DFT results

At the r2SCAN+U level, NiMn2TeO6 in R3 shows a total magnetic moment per atom of 0.20 Bohr magnetons per atom.
At the DFT-r2SCAN level, Lu₂Co₁₅Ru₂ in Cm shows a total magnetic moment per atom of 1.48 Bohr magnetons per atom.
At the DFT-r2SCAN level, Hf₂NbFe in Imm2 shows a total magnetic moment per atom of 0.00 Bohr magnetons per atom.
According to r2SCAN+rVV10, IrZnGa in C2/c has a total magnetic moment per atom of 0.00 Bohr magnetons per atom.
According to DFT-r2SCAN, In5Si2 in P-3m1 has a total magnetic moment per atom of 0.00 Bohr magnetons per atom.
According to DFT-r2SCAN, Cu₄Si₃ in P2₁/m has a total magnetic moment per atom of 0.00 Bohr magnetons per atom.
At the DFT-r2SCAN level, VO2F in P21/c shows a total magnetic moment per atom of 0.00 Bohr magnetons per atom.
According to DFT-r2SCAN, Sm₄EuNi₃C in Pmmn (remark: 4f moments left out) has a total magnetic moment per atom of 0.00 Bohr magnetons per atom.